Computed values

- Sb2SeTe2 (space group C2/m): r²SCAN+D3(BJ) E_form -0.16 eV/atom
- B₂CoMn₂ (space group Cmmm): DFT-r2SCAN (remark: doubtful: it includes the strain energy of another functional's geometry) E_form -0.35 eV/atom
- AgPd₈Te₂ (space group C2/m): DFT-PBEsol E_form -0.22 eV/atom
- Ta2Nb2V3C7 (space group R-3m): BEEF-vdW (remark: doubtful: it includes the strain energy of another functional's geometry) E_form -0.51 eV/atom
- GaInSe₃ (space group P2₁/m), nanosheet, thickness 1 layer: rVV10 E_form -0.32 eV/atom
- Sr2RhZn (space group R3m): BLYP (remark: doubtful: it includes the strain energy of another functional's geometry) E_form -0.52 eV/atom
- GeO₄Ti (space group C2/m): DFT-HSE06 E_form -2.41 eV/atom
- Ge₂Ni₄Si₂Zr₃ (space group Immm): GAM E_form -0.89 eV/atom